{"compound": "oxygen interstitial in low-density a-InGaZnO4 with a density of 5.24 g cm⁻³", "system": "charge -2, as an oxide ion, with O bonded to Ga at 1.84 Å, Zn at 1.90 Å, In at 2.14 Å", "method": "r²SCAN", "remark": "a learned potential made the glass", "highest harmonic vibrational frequency of the defect atoms (host fixed) [1/cm]": 652, "QTAIM charge of that O atom [e]": -1.30}
{"compound": "oxygen interstitial (O_i) in amorphous Ga-Zn oxide with Ga:Zn = 1:1", "system": "charge -2, as an oxide ion, with O bonded to Zn at 1.89 Å, Ga at 1.92 Å, Zn at 1.98 Å, Zn at 2.17 Å", "method": "r²SCAN", "remark": "a learned potential made the glass", "highest harmonic vibrational frequency of the defect atoms (host fixed) [1/cm]": 692, "QTAIM charge of that O atom [e]": -1.29}